DFT results

| compound | case | functional | remark | result |
|---|---|---|---|---|
| reaction AlH2(iPr-amd)* → AlH2* + iPr-amd* on Al-terminated Ni2Al3(10-11) | iPr-amd: N,N'-diisopropylacetamidinate | rev-vdW-DF2 | this method puts whole depositions too far uphill | reaction energy (each species adsorbed separately) -0.41 eV |
| adsorbate-free In0.5Ga0.5As(110) | etch step *AsH2 + *AsH → *As + AsH3(g) (AsH3 forming from AsH2 and a neighbouring AsH; once the site has reacted with 3 HBr), 1.46 nm² supercell | rev-vdW-DF2//r²SCAN+rVV10 | not checked against measurements; the alloy is an ordered stand-in; the initial surface may have a lower form; the product's form varies between like surfaces | reaction energy (to the separated products) 1.51 eV; reaction energy (to the adsorbed products, before desorption) 0.86 eV |
| Si3H8* + F* → SiH3SiH2SiH2* + HF* at the Si-terminated (021) facet of ZrSi2, Miller indices referred to axes c < a < b | - | RPBE//rev-vdW-DF2 | not checked against measurements; an adsorbed state has a lower form, perhaps behind a barrier; a pose with a barely broken bond is lower | reaction energy (each species adsorbed separately) 0.14 eV |
| the reaction SiHCH2CHCH2* → CH2CHCH2* + SiH* on Co/Si-terminated CoSi2(110) | - | rev-vdW-DF2 | not checked against measurements; the surface itself rearranges | reaction energy (each species adsorbed separately) 0.02 eV |
| the reaction SiIOC(CH3)(CHC(CH3)(O))* → acac* + SiI* on Sc/Si-terminated ScSi(010) (axes c < a < b) | acac: acetylacetonate | rev-vdW-DF2 | not checked against measurements | reaction energy (each species adsorbed separately) -0.74 eV |
| the reaction CH2OH* → CH2* + OH* on Al-terminated NiAl(100) | - | optB88-vdW//rev-vdW-DF2 | not checked against measurements | reaction energy (each species adsorbed separately) -1.94 eV |
| GeS2 in non-crystalline form | reaction Ge-S + H2 → Ge-H + H-S of one molecule with one Ge-S bond, for one 2.33 Å Ge–S bond chosen for its low-energy transition state, attacked Ge coordinated by 4 S, leaving S by 3 Ge, Ge–S–Ge angles 76° and 81° to that bond | PBE0-D3(BJ) on r²SCAN+rVV10 geometries | the same calculation in r2SCAN+rVV10 missed its lab check on reaction energies; a learned potential made the glass | reaction energy (from the free gas and the empty glass, negative if favourable) -0.47 eV |
| NH3(ads) → NH2(ads) + H(ads) on Me-amd-precovered (3.1 nm⁻²) Ru(0001) | 1.59 nm² cell, Me-amd: N,N'-dimethylacetamidinate | optB88-vdW//rev-vdW-DF2 | not checked against measurements | reaction energy (each species adsorbed separately) -0.47 eV |
| amorphous hydrogenated silicon-rich nitride (SiN:H) with 13 atomic percent hydrogen (simulation cell Si52N56H16) | reaction Si-N + HBr → Si-Br + H-N of one molecule with one Si-N bond, one 1.78 Å Si–N linkage selected for low TS energy, attack at the Si center bearing 3 N and 1 Si, leaving N bridging 3 Si at 103° and 113° to the linkage | r²SCAN+rVV10 | this method missed its lab check on reaction energies; the glass is a bond-switching model; the attacked bond doesn't fully break | reaction energy (from the free gas and the empty glass, negative if favourable) -0.71 eV |
| surface reaction AlH(CH3)2(a) → AlH(CH3)(a) + CH3(a) on Al-terminated θ-CuAl2(001) in the presence of preadsorbed I (6.8 atoms nm⁻²) | 1.46 nm² surface supercell | rev-vdW-DF2 | this method puts whole depositions too far uphill; the surface itself rearranges; an adsorbed state may be short-lived | reaction energy (each species adsorbed separately) 0.02 eV |
| HI* dissociation into H* and I* on Cl-precovered, Si-terminated tetragonal WSi2(112) (4.8 Cl/nm²) | 1.24 nm² surface supercell | r²SCAN+rVV10//rev-vdW-DF2 | not checked against measurements; the surface itself rearranges; the layer rearranges into a higher form than its reference, and a lower one may exist | reaction energy (each species adsorbed separately) -1.11 eV |
| Nb2O5 in non-crystalline form | reaction Nb-O + H2 → Nb-H + H-O of one molecule with one Nb-O bond, attack on Nb bonded to 7 O, cleaving one typical 1.89 Å bond to O that bridges 2 Nb at 139° | rev-vdW-DF2 on r²SCAN+rVV10 geometries | the same calculation in r2SCAN+rVV10 missed its lab check on reaction energies; a learned potential made the glass; other bonds change too; the search is unsure in glasses with a metal; reducing the cations instead may be far more favourable; the attacked bond doesn't fully break | reaction energy (from the free gas and the empty glass, negative if favourable) 1.33 eV |
| reaction HfCp2(NH)Cl2* → HfCp2Cl2* + NH* on Hf/N-terminated HfN(100) | - | r²SCAN+rVV10//rev-vdW-DF2 | this method puts whole depositions too far uphill | reaction energy (each species adsorbed separately) 1.35 eV |
| GeSe in non-crystalline form | reaction Ge-Ge + H2 → Ge-H + H-Ge of one molecule with one Ge-Ge bond, single site chosen for a low-energy TS: bond length 2.7 Å, Ge under attack bound to 3 Se and 1 Ge, departing Ge bound to 2 Se and 2 Ge with angles of 101°, 113° and 127° to that bond | r²SCAN+rVV10 | this method missed its lab check on reaction energies; a learned potential made the glass; other bonds change too | reaction energy (from the free gas and the empty glass, negative if favourable) 0.49 eV |
| the reaction HCO* → CH* + O* on Si-terminated HfSi(210) (axes b < c < a) | - | RPBE//rev-vdW-DF2 | not checked against measurements | reaction energy (each species adsorbed separately) -1.41 eV |
| the reaction CHCCHCCHO* → CHCCHCCH* + O* on Rh(100) | - | optB88-vdW//rev-vdW-DF2 | not checked against measurements | reaction energy (each species adsorbed separately) 0.25 eV |
| transfer of one iodine atom from adsorbed Mo(NH2)I4 to the Mo/N-terminated β-Mo2N(001) surface to leave adsorbed Mo(NH2)I3 | - | optB88-vdW//rev-vdW-DF2 | this method puts whole depositions too far uphill; close to its periodic image, so may depend on the cell's size; the program warned about an electronic state | reaction energy (each species adsorbed separately) -1.20 eV |
| amorphous Hf2Si2O5N2 | reaction Hf-O + NH3 → Hf-NH2 + H-O of one molecule with one Hf-O bond, mean over 3 typical bonds | PBE0-D3(BJ) on r²SCAN+rVV10 geometries | the same calculation in r2SCAN+rVV10 missed its lab check on reaction energies; a learned potential made the glass; the search is unsure in glasses with a metal; at some sites the attacked bond doesn't fully break | reaction energy (from the free gas and the empty glass, negative if favourable) 1.07 eV |
| reaction AlH(CH3)2* → Al(CH3)2* + H* on Al-terminated RuAl(100) precovered with 1.9 dmbd per nm² | 1.61 nm² cell, dmbd: 2,3-dimethylbutadiene | rev-vdW-DF2 | this method puts whole depositions too far uphill; the program warned about an electronic state | reaction energy (each species adsorbed separately) 0.35 eV |
| Mo(CO)6* → Mo(CO)5* + CO* on Si-terminated Mo5Si3(110) | - | RPBE//rev-vdW-DF2 | this method puts whole depositions too far uphill; a ligand is bound by another atom than usual | reaction energy (each species adsorbed separately) -1.25 eV |
| SiH3SiH* dissociation to SiH3* and SiH* on the mixed Ni/Si termination of NiSi(010) (b < a < c setting) | - | r²SCAN+rVV10//rev-vdW-DF2 | not checked against measurements; a pose with a barely broken bond is lower | reaction energy (each species adsorbed separately) 0.00 eV |
| amorphous Si40C44H60 (SiC:H, [H] = 42 at.%) | reaction Si-C + H2S → Si-SH + H-C of one molecule with one Si-C bond, lowest obtained in a survey of bonds of the same type | r²SCAN+rVV10 | this method missed its lab check on reaction energies; the glass is a bond-switching model | reaction energy (from the free gas and the empty glass, negative if favourable) -1.10 eV |
| SiH2I2* ⟶ SiHI2* + H* on a 8.9 nm⁻² Cl-precovered, Si-terminated IrSi(011) surface (b < a < c) | 1.57 nm² surface supercell | rev-vdW-DF2 | not checked against measurements; it may split as it lands | reaction energy (each species adsorbed separately) -1.20 eV |
| hydroxylated wurtzite ZnO(0001), with 5.6 bridging OH per nm² | reaction OH* + EtOH → OEt* + H2O (surface group's replacement), 1.08 nm² cell | r²SCAN+rVV10 | not checked against measurements; the polar slab has an unscreened field; the product isn't quite the equation's | reaction energy (from the separated reactants to the separated products) -0.12 eV; reaction energy (from the separated reactants to the adsorbed products, before desorption) -1.22 eV; desorption energy of the gaseous product 1.10 eV |
| fivefold-coordinated site on GaF3(01-12) | ligand transfer F* + HBr → Br* + HF, which hands Br to a top Ga atom (originally bonded to 5 F), surface unit cell of 2.01 nm² | r²SCAN+rVV10 | not checked against measurements | reaction energy (from the separated reactants to the separated products) -0.24 eV; reaction energy (from the separated reactants to the adsorbed products, before desorption) -1.69 eV; desorption energy of the gaseous product 1.44 eV |
| reaction CpH* → (Cp)* + H* on Mo/Si-terminated tetragonal MoSi2(110) | - | optB88-vdW//rev-vdW-DF2 | not checked against measurements | reaction energy (each species adsorbed separately) 0.40 eV |
| α-AlF3(01-12), five-coordinated site | ligand transfer F* + GeCl4 → Cl* + GeFCl3, which hands Cl to a top Al atom (originally bonded to 5 F), surface unit cell of 1.92 nm² | r²SCAN+rVV10 | not checked against measurements; the ligand ends on another atom | reaction energy (from the most strongly bound state found to the separated products) 1.48 eV |
| Si(100) 2×1 with both atoms of every dimer bearing one F | etch step F(g) → F (on its neighbour Si), with the surface's Si-Si parted (the first reaction of F• near the Si-Si back bond of (*Ge)(*Si)SiF2; once the site has reacted with 1 F2; Ge in place of one of the site's Si neighbours), surface unit cell of 1.18 nm² | rev-vdW-DF2//r²SCAN+rVV10 | not checked against measurements | reaction energy (from the separated reactants to the product) -3.36 eV |
| CH3CCH3* → CH3CCH2* + H* step on a η2-CuAl(001) slab with Al/Cu termination, Miller indices referred to axes b < c < a | - | RPBE//rev-vdW-DF2 | not checked against measurements | reaction energy (each species adsorbed separately) 0.26 eV |
| H-covered InN(0001) | reaction SiH2Cl2(g) + H* → SiH2Cl* + HCl(g) (exchange with a surface group; the molecule's Cl atom bonds to the surface group's H atom, and the rest of the molecule stays on the surface) at a surface In atom, H on three top atoms in four, 1.30 nm² cell | r²SCAN+rVV10 | not checked against measurements; other bonds change too | reaction energy (from the separated reactants to the separated products) 0.53 eV; reaction energy (from the separated reactants to the adsorbed products, before desorption) -0.28 eV; desorption energy of the gaseous product 0.82 eV |
| Ti(CH3)Cl2(ads) → Ti(CH3)Cl(ads) + Cl(ads) on C54-TiSi2(131) (Si/Ti termination, a < b < c) | - | r²SCAN+rVV10//rev-vdW-DF2 | this method puts whole depositions too far uphill | reaction energy (each species adsorbed separately) -0.07 eV |
| α-Al2O3(0001) slab with a fluorinated surface holding 15.3 F per nm² | ligand transfer F* + SiCl4 → Cl* + SiFCl3, which hands Cl to a top Al atom (originally bonded to 3 O and 3 F; already with 2 Cl in place of as many F), surface unit cell of 1.37 nm² | HSE06-D3(BJ)//r²SCAN+rVV10 | not checked against measurements; a surface atom is also pulled from its site | reaction energy (from the separated reactants to the adsorbed products, before desorption) 1.25 eV |